First-principles data

* HfTiO4 (No. 12), neutral V_{O} center (site 2 of 4), 36-atom supercell, elemental reference states: LDA (remark: doubtful: it includes the strain energy of another functional's geometry) defect formation enthalpy ΔHf 6.35 eV
* InGa2AlO6 (No. 8), neutral V_{O} center (next to 1 Ga), 30-atom supercell, elemental reference states: PBEsol (remark: doubtful: it includes the strain energy of another functional's geometry) defect formation enthalpy ΔHf 3.88 eV
* HfZr2TiN4 (No. 160), neutral V_{Ti} center, 32-atom supercell, elemental reference states: PBEsol defect formation enthalpy ΔHf 3.53 eV
* Ni2SbTe2 (P63/mmc), neutral Te vacancy, 30-atom cell, from the pure elements: rev-vdW-DF2 defect formation enthalpy ΔHf 1.79 eV
* GeSi2N4 (No. 9), neutral Si_{Ge} center, 28-atom supercell, elemental reference states: PBE (remark: doubtful: it includes the strain energy of another functional's geometry) defect formation enthalpy ΔHf -2.59 eV
* In6PAs5 (No. 8), neutral V_{In} center (site 5 of 6), 36-atom supercell, elemental reference states: PET-MAD-S 1.6 (machine-learned potential) defect formation enthalpy ΔHf 3.95 eV
* Li2ZrTeO6 (No. 146), neutral V_{Zr} center, 40-atom supercell, elemental reference states: MACE-MPA-0 (machine-learned potential) defect formation enthalpy ΔHf 15.21 eV
* Ni3Fe (No. 139), neutral V_{Ni} center (site 2 of 2), Ni-rich case, periodic cell with 32 atoms: vdW-DF-cx (remark: doubtful: it includes the strain energy of another functional's geometry) defect formation enthalpy ΔHf 2.29 eV